First-principles data

Formula & Symmetry & System & Functional & Remark & Result \\
\hline
VMoI$_6$ & P-31m & - & vdW-DF-cx & - & DOS near E$_F$ (about ±0.2 eV) 0.615 states/eV per atom; spin polarisation of the electronic states near the Fermi level 69.90 %; largest local spin magnetic moment μ$_{spin}$ 2.117 μ_B \\
La$_2$ScTiO$_6$ & P4/mmm & 1.5 GPa & DFT-r2SCAN & - & DOS near E$_F$ (about ±0.2 eV) 0.358 states/eV per atom; spin polarisation of the electronic states near the Fermi level 61.43 % \\
RuCoPtSi$_6$ & Imm2 & under biaxial strain of +1.5% in the (100) plane & DFT-PBEsol & - & DOS near E$_F$ (about ±0.2 eV) 0.232 states/eV per atom; energy difference ΔE with respect to the unstrained lattice 5.751 meV/atom; avg. in-plane stress (+ = tension) 4.167 GPa \\
TaTiO$_4$ & Cmmm & - & DFT (LDA) & - & DOS near E$_F$ (about ±0.2 eV) 0.587 states/eV per atom; largest local spin magnetic moment μ$_{spin}$ 0.000 μ_B \\
SnAs$_2$S$_2$Te$_2$ & I-4m2 & in the SnIn$_2$S$_2$Te$_2$ lattice & PW91 & - & DOS near E$_F$ (about ±0.2 eV) 0.681 states/eV per atom \\
Ti$_2$TaNbW$_4$ & P2/m & -0.75% [100] uniaxial strain & DFT-PBEsol & - & DOS near E$_F$ (about ±0.2 eV) 1.163 states/eV per atom; energy difference ΔE with respect to the unstrained lattice 0.722 meV/atom; axial stress under uniaxial loading (tensile positive) -1.565 GPa \\
ZrNbNi$_2$ & Pm & under uniaxial strain of -3.6% in the [010] direction, other dimensions fixed & DFT (LDA) & - & DOS near E$_F$ (about ±0.2 eV) 1.100 states/eV per atom; average v$_F$ 2.042 10⁵ m/s \\
RbAu$_5$ & P6/mmm & [1-100], [11-20] shear strain component = +1.8% & DFT (LDA) & - & DOS near E$_F$ (about ±0.2 eV) 0.207 states/eV per atom; energy difference ΔE with respect to the unstrained lattice 0.807 meV/atom; tangential stress 0.687 GPa \\
WMo$_2$C$_3$ & P-6m2 & -1% [1-100] uniaxial strain & DFT-r2SCAN & - & DOS near E$_F$ (about ±0.2 eV) 0.182 states/eV per atom; energy difference ΔE with respect to the unstrained lattice 1.953 meV/atom; axial stress under uniaxial loading (tensile positive) -6.005 GPa \\
millerite (NiS) & R3m & - & WC & - & DOS near E$_F$ (about ±0.2 eV) 0.479 states/eV per atom \\
ScTiC2 & R-3m & +2% uniaxial strain along [0001] & DFT-PBEsol & - & DOS near E$_F$ (about ±0.2 eV) 0.425 states/eV per atom; average v$_F$ 5.588 10⁵ m/s; energy difference ΔE with respect to the unstrained lattice 3.377 meV/atom; axial stress under uniaxial loading (tensile positive) 5.475 GPa \\
Ag$_6$SbBi & P-6m2 & in the Na$_6$SbBi lattice & DFT-PBE & doubtful & DOS near E$_F$ (about ±0.2 eV) 0.299 states/eV per atom \\
hcp Hf & P63/mmc & +1% uniaxial strain along [11-20] & DFT-PBEsol & - & DOS near E$_F$ (about ±0.2 eV) 0.796 states/eV per atom; average v$_F$ 3.976 10⁵ m/s \\
antiperovskite Fe$_3$GaC & - & - & DFT-PBEsol & - & DOS near E$_F$ (about ±0.2 eV) 0.876 states/eV per atom; spin polarisation of the electronic states near the Fermi level -56.93 %; VRH shear modulus G 105.5 GPa; Young's modulus (Voigt–Reuss–Hill average) 277.5 GPa; C44 71.33 GPa; largest local spin magnetic moment μ$_{spin}$ 1.102 μ_B \\
CeNi$_4$Si & Cmmm & under biaxial strain of +0.75% in the (001) plane & DFT-PBE & doubtful & DOS near E$_F$ (about ±0.2 eV) 1.058 states/eV per atom \\
NiW3 & Fm-3m & on the lattice of TaW3 & DFT-PBEsol & - & DOS near E$_F$ (about ±0.2 eV) 1.079 states/eV per atom; average v$_F$ 1.981 10⁵ m/s; largest local spin magnetic moment μ$_{spin}$ 0.000 μ_B \\
TiSe2 & - & sheet & DFT-r2SCAN & - & DOS near E$_F$ (about ±0.2 eV) 0.243 states/eV per atom \\
TiSnS$_3$Se & P3m1 & - & PBE+D3(BJ) & - & DOS near E$_F$ (about ±0.2 eV) 0.605 states/eV per atom; spin polarisation of the electronic states near the Fermi level 13.07 %; largest local spin magnetic moment μ$_{spin}$ 0.086 μ_B \\
K$_2$Sn$_2$CS & P3m1 & - & DFT-r2SCAN & - & DOS near E$_F$ (about ±0.2 eV) 0.668 states/eV per atom \\
MgCuF$_4$ & Cmmm & - & DFT-PBE & - & DOS near E$_F$ (about ±0.2 eV) 0.554 states/eV per atom; spin polarisation of the electronic states near the Fermi level -100 %; largest local spin magnetic moment μ$_{spin}$ 0.747 μ_B \\
δ-NbN & - & - & DFT-PBE & - & DOS near E$_F$ (about ±0.2 eV) 0.493 states/eV per atom \\
C16 Zr$_2$Ni & - & under biaxial strain of -1.6% in the (001) plane & TPSS & - & DOS near E$_F$ (about ±0.2 eV) 1.026 states/eV per atom \\
TaNbAsP & P3m1 & - & SCAN & - & DOS near E$_F$ (about ±0.2 eV) 0.178 states/eV per atom \\
WPF & P-6m2 & - & PBE+U & - & DOS near E$_F$ (about ±0.2 eV) 0.919 states/eV per atom \\
HfTa$_2$MoC$_4$ & R3m & +3% [1-100] uniaxial strain & DFT-PBEsol & - & DOS near E$_F$ (about ±0.2 eV) 0.329 states/eV per atom; energy difference ΔE with respect to the unstrained lattice 14.43 meV/atom; axial stress under uniaxial loading (tensile positive) 13.90 GPa \\
Sc$_4$TiN$_4$P & Cm & - & DFT (LDA) & - & DOS near E$_F$ (about ±0.2 eV) 0.205 states/eV per atom \\
MnFeCoPd & Amm2 & +3% biaxial strain in the (001) plane & DFT-PBE & - & DOS near E$_F$ (about ±0.2 eV) 0.839 states/eV per atom; spin polarisation of the electronic states near the Fermi level -60.16 %; largest local spin magnetic moment μ$_{spin}$ 3.625 μ_B; energy difference ΔE with respect to the unstrained lattice 18.73 meV/atom; avg. in-plane stress (+ = tension) 7.048 GPa \\
IrNiSi & F-43m & - & SCAN & - & DOS near E$_F$ (about ±0.2 eV) 0.829 states/eV per atom; average v$_F$ 3.540 10⁵ m/s \\
TiVGe$_4$ & F222 & under uniaxial strain of +3% in the [010] direction, other dimensions fixed & DFT-r2SCAN & - & DOS near E$_F$ (about ±0.2 eV) 0.452 states/eV per atom; energy difference ΔE with respect to the unstrained lattice 9.470 meV/atom; axial stress under uniaxial loading (tensile positive) 6.092 GPa \\
Au$_3$Sn & Pm-3m & - & DFT-r2SCAN & - & DOS near E$_F$ (about ±0.2 eV) 0.345 states/eV per atom \\
SnPtTe$_4$ & P2/m & - & DFT-r2SCAN & - & DOS near E$_F$ (about ±0.2 eV) 0.330 states/eV per atom \\
LaZrBr2 & - & sheet & DFT-PBEsol & - & DOS near E$_F$ (about ±0.2 eV) 1.169 states/eV per atom \\